1. La2CdO4 [C2/m]: DFT (r2SCAN) nearest neighbours (Cd–O) 2.06 Å, nearest neighbours (La–O) 2.37 Å
2. SrCu₈As₄ [I4/m]: DFT (r2SCAN) nearest neighbours (Cu–As) 2.42 Å, nearest neighbours (Sr–As) 3.32 Å
3. LiVTe₂ [C2/m]: DFT (r2SCAN) nearest neighbours (V–Te) 2.78 Å, nearest neighbours (Li–Te) 2.93 Å
4. Tl₂PuSbTe₄ [P2/m]: r2SCAN+rVV10 nearest neighbours (Sb–Te) 3.10 Å, nearest neighbours (Pu–Te) 3.13 Å, nearest neighbours (Tl–Te) 3.40 Å